formula, case, functional, remark, "initial-state C 1s binding-energy shift caused by the defect (one atom 2.6 Å from the defect's centre, the higher in value of 2 sorts there) [eV]", initial-state Si 2p binding-energy shift caused by the defect (one atom 2.7 Å from the defect's centre) [eV], initial-state Si 2p binding-energy shift caused by the defect (one atom 2.8 Å from the defect's centre) [eV], initial-state C 1s binding-energy shift caused by the defect (one atom 2.9 Å from the defect's centre) [eV], initial-state Si 2p binding-energy shift caused by the defect (one atom 2.9 Å from the defect's centre) [eV], initial-state Si 2p binding-energy shift caused by the defect (one atom 3.0 Å from the defect's centre) [eV]
SiO2 on the (0001) and (000-1) surfaces of 4H-SiC, "interstitial C (charge -1; spin moment 1 μB; 2.2 Å into the 4H-SiC from the interface at the C face (000-1) of 4H-SiC; nearest its centre are C at 0.0 Å, C at 1.5 Å and C at 1.5 Å) in a stack", PBEsol on HSE06 geometries, atoms' shifts narrowly missed their lab check; one small model of the interface, -0.44, -0.35, -0.66, -0.52, -0.53, -0.38